First-principles data

The V_Ta–P complex in TaSi2 in P6_222 (phosphorus with 7 Si and 2 Ta in its coordination shell) was studied in r2SCAN, where its nearest P–Si separation equals 2.31 angstrom, its nearest P–Ta separation equals 2.73 angstrom and its P–vacancy distance (vacancy on the nearest ideal Ta site) equals 0.81 angstrom.